DFT results

- orthorhombic BaSrAg4Ge2Si2 [No. 38]: r²SCAN mean atomic volume 21.6 Å^3/atom
- cubic Mn2CoSi [No. 216], on the lattice of Mn2RuSi: r²SCAN (remark: doubtful: a control may not isolate what it is meant to, or may not be quite as described; without LO-TO splitting) maximum zone-center phonon frequency (no LO-TO splitting) 320 cm-1
- cubic MnPd3 [No. 221], on the lattice of MnNi3: revTPSS magnetic moment per atom 0.97 μB per atom
- orthorhombic Cu2CdHfSe2Te2 [No. 42]: MACE-MPA-0 (machine-learned potential) bulk elastic modulus 42 GPa